formula & symmetry & system & theory & remark & result \\
\hline
Lu$_{4}$Te$_{3}$S$_{2}$O$_{2}$ & C2 & - & DFT-r2SCAN & doubtful: the k-mesh, or the interpolation on it, may be too coarse & median optical transition energy E$_{med}$ 4.329 eV \\
cesium yttrium fluoride CsY$_{2}$F$_{7}$ & Cmmm & neutral V$_{\mathrm{F}}$ (site 3 of 3), 40-atom cell & DFT (LDA) & - & computed largest E$_{g}$ near the Fermi energy 5.528 eV; computed highest occupied to lowest unoccupied eigenvalue gap 0.449 eV \\
Ti$_{2}$W$_{3}$ intermetallic & R$\bar{3}$m & (0001) facet, 4.6 Å film & EAM (force field) & - & surface energy per unit area 1.89 J m-2 \\
titanium niobium nickel silicide TiNbNi$_{2}$Si$_{4}$ & P4mm & As$_{\mathrm{Si}}$ (site 2 of 3), 1 in 16 & OFR2 & - & DOS near E$_{F}$ (about ±0.4 eV) 0.581 states/eV per atom; spin polarization near E$_{F}$ -3.75 %; total spin magnetic moment of the cell 3.194 Bohr magnetons; maximum site-projected spin moment 0.276 Bohr magnetons \\
TiW intermetallic & Pmmn & - & DFT-PBEsol & - & DOS near E$_{F}$ (about ±0.4 eV) 1.214 states/eV per atom \\
Sc3Pt2Au & P4/mmm & - & DFT (LDA) & - & DOS near E$_{F}$ (about ±0.4 eV) 0.695 states/eV per atom \\
zirconium titanium nitride Zr$_{5}$TiN$_{6}$ & P$\bar{3}$m1 & neutral V$_{\mathrm{N}}$ (site 2 of 3), 36-atom cell & r2SCAN+rVV10 & - & DOS near E$_{F}$ (about ±0.4 eV) 0.355 states/eV per atom \\
Sr$_{2}$Au$_{4}$ZnAl$_{3}$ intermetallic & C222 & Ag$_{\mathrm{Au}}$ (site 1 of 3), 1 in 12 & DFT-r2SCAN & - & substitutional energy 0.85 eV \\